Simulation summary

Crystal & System & Theory & Remark & Result \\
\hline
clean (110) surface of tantalum & surface Ta atom (bonded to H and 10 Ta; level with the adsorbate-free surface's top heavy atom; one of 2 alike) beside the adsorbed product of the step Et* → CH2=CH2* + H* (earlier: Et is adsorbed alone), at a coverage of 0.81/nm² & r2SCAN ΔSCF on r2SCAN+rVV10 geometries & the product may have lower forms & Ta 4f7/2 core-level binding energy relative to E$_{F}$ (calibrated against one experimental peak) 21.90 eV; binding energy offset of the tantalum 4f7/2 photoemission peak from the substrate's own peak 0.33 eV; Ta 4f7/2 core-level shift excluding final-state screening, relative to the same line of the substrate 0.41 eV; ΔBE_final(Ta 4f7/2) vs. substrate peak -0.08 eV \\
bare cubic TaN(100), distorted & surface Ta atom (bonded to 5 N, and to N of the adsorbate; 0.3 Å below the adsorbate-free surface's top heavy atom; Ta-N 2.21 to 2.48 Å, Ta-adsorbate N 1.99 Å; one of 2 alike) beside reacted W(NtBu)2(NMe2)2 (split into C10H24N3W (on N and Ta) and C2H6N (on Ta)), coverage 0.65 per nm² & RPBE ΔSCF on r2SCAN+rVV10 geometries & its lab check passed, but had no case like this; the thin slab distorts; the surface is metastable, as it has a lower form; the slab is probably too thin, so it may be 0.4 eV off; its calibration, in a metal, may not carry over; other products may be lower & Ta 4f7/2 core-level binding energy relative to E$_{F}$ (calibrated against one experimental peak) 23.96 eV \\